Q: What does r2SCAN+rVV10 give for the reaction AlMe3 → AlMe2* + Me* (AlMe3 = trimethylaluminium) at a full inhibitor layer of aniline (bound by aniline → C6H6N* + ½ H2; 2.7 per nm²), less one molecule per cell, on clean tungsten (110) surface (lateral cell area: 1.48 nm²)?
A: The reacting Al-C distance at the transition state is 2.44 Å, the reacting Al-W distance at the transition state is 2.73 Å and the reacting C-W distance at the transition state is 2.33 Å.

Q: What does r2SCAN+rVV10 give for the reaction AlEt3 → AlEt2* + Et* (AlEt3 = triethylaluminium) at a full inhibitor layer of butanethiol (bound by BuSH → C4H9S* + ½ H2; 5.7 per nm²), less one molecule per cell, on clean ruthenium (0001) surface (lateral cell area: 1.57 nm²)?
A: The reacting Al-C distance at the transition state is 3.01 Å, the reacting Al-Ru distance at the transition state is 2.97 Å and the reacting C-Ru distance at the transition state is 2.31 Å.